Computed values

Within LDA, the neutral point defect V_{La} in rhombohedral LaFeO3 (30-atom cell, from the pure elements) (remark: doubtful: it includes the strain energy of another functional's geometry) is found to have a defect formation energy of 9.75 eV.

Within r2SCAN+D3(BJ), the neutral point defect V_{C} in HgSnCO (R3m) (64-atom cell, from the pure elements) (remark: doubtful: it includes the strain energy of another functional's geometry) is found to have a defect formation energy of 0.33 eV.

Experiment gives Pt (fcc, Fm-3m) a vacancy formation energy of 1.5 eV. The neutral point defect V_{Pt} in Pt (27-atom cell, from the pure elements) was studied in GFN1-xTB (tight binding), where its defect formation energy equals -0.33 eV.

Within LDA, the neutral point defect V_{Si} (site 2 of 6) in Si6Ge5Sn (P3m1) (36-atom cell, from the pure elements) (remark: doubtful: it includes the strain energy of another functional's geometry) is found to have a defect formation energy of 0.27 eV.